Simulation summary

DFT (r2SCAN) run on SO3 in I-42d finished: density = 2.22 g/cm³, energy above competing phases = 6 meV/atom, cohesive energy = 3.98 eV/atom; vs measured: SO3 (phase not stated): density 2.285 g/cm³ (195 K), cohesive energy 1480.8 kJ/mol (enthalpy of atomisation at 298 K)
the study of a defect (r²SCAN, against HSE06's band edges) run on orthorhombic rubidium metatitanate in Cmce, No. 64, hydrogen in an interstitial position finished: defect's formation energy in mid-gap, under the growth that favours it = 0.84 eV
DFT (r2SCAN) run on rhombohedral W₂BaRb₂O₈ in R3̄m, No. 166 finished: density = 5.59 g/cm³, cohesive energy = 5.85 eV/atom
r²SCAN+rVV10 run on Pt2B in P-3m1 finished: formation energy = -0.2 eV/atom
DFT (r2SCAN) run on tetragonal TcMo₃W₂₄GeAs in P4mm, No. 99 finished: density = 17.34 g/cm³, cohesive energy = 7.37 eV/atom, states at Fermi level = 0.413 per eV per atom
DFT (PBEsol) run on rhombohedral GaCu₂ in R3m, No. 160, (112̄0)-oriented surface finished: work function = 4.7 eV
DFT (r2SCAN) run on monoclinic V₂TiN₃ in C2/m, No. 12, (021)-oriented surface finished: surface energy = 2.0 J/m2
r²SCAN+rVV10 run on tetragonal Al₂SrTe₄ in I422, No. 97 finished: volume = 33 Å³/atom
DFT (r2SCAN) run on tetragonal BePt₇Mn₈ in I4/mmm, No. 139 finished: largest atomic moment = 3.94 μB, magnetisation = 0.00 T, size of the spin polarisation at Fermi level = 0.00 %, lead of parallel spins over the best other order = -134 meV per magnetic atom
DFT (r2SCAN) run on Lu6ThZr20C26 in Fm-3m finished: density = 7.74 g/cm³, energy above competing phases = 60 meV/atom, cohesive energy = 7.30 eV/atom, states at Fermi level = 0.27 per eV per atom
hybrid DFT (HSE06) run on rhombohedral MoScSi₆₂ in R3m, No. 160 finished: theoretical band gap = 0.8 eV
r²SCAN+rVV10 run on orthorhombic antiperovskite Ba₃SiO, (001)-oriented surface finished: ionization energy = 1.8 eV
DFT (r2SCAN) run on In5Zr5Nb4N6 in P3m1 finished: bulk modulus = 159 GPa
DFT (r2SCAN) run on tetragonal LuCsO₂ in I4̄2d, No. 122, (101)-oriented surface (remark: perhaps lowered by a distortion) finished: surface energy = 0.8 J/m2
r²SCAN+D4 run on B2TeO6 in P-1, (001) surface finished: ionization energy = 8.6 eV
HSE06+D3 run on cubic cesium potassium antimonide in Fm3̄m, No. 225 finished: net magnetic moment = 0.0 μB/atom
hybrid DFT (HSE06) run on triclinic lithium teflate in P1, No. 1 finished: theoretical band gap = 4.8 eV
r²SCAN+rVV10 run on monoclinic AlCa₃NaAs₂Se₂ in P2/m, No. 10 finished: net magnetic moment = 0.0 μB/atom
r²SCAN+rVV10 run on trigonal InBiTeO₆ in P312, No. 149 finished: density = 7.38 g/cm³, energy above competing phases = 41 meV/atom, cohesive energy = 4.21 eV/atom
r²SCAN+rVV10 run on Cs6Pb5InBr18 in P21, (10-1) surface finished: surface energy = 0.2 J/m2
the study of doping limits (r²SCAN, against HSE06's band edges) run on MgGa2SnN4 in Pc finished: p-type doping limit above the valence-band top = 1.32 eV, n-type doping limit below the conduction-band bottom = 0.31 eV, lower doping limit = 0.31 eV
DFT (PBEsol) run on triclinic Zr₆Bi₂O₁₅ in P1̄, No. 2 finished: bulk modulus = 117 GPa
hybrid DFT (HSE06) run on orthorhombic copper iron sulfide in Pmc2₁, No. 26 finished: theoretical band gap = 1.5 eV; vs measured: CuFeS2 (chalcopyrite, I-42d): band gap 0.53 eV (298 K)
DFT (r2SCAN) run on tetragonal AlZn₂CuSe₄ in I4̄2m, No. 121 finished: shear modulus = 31 GPa, Young's modulus = 80 GPa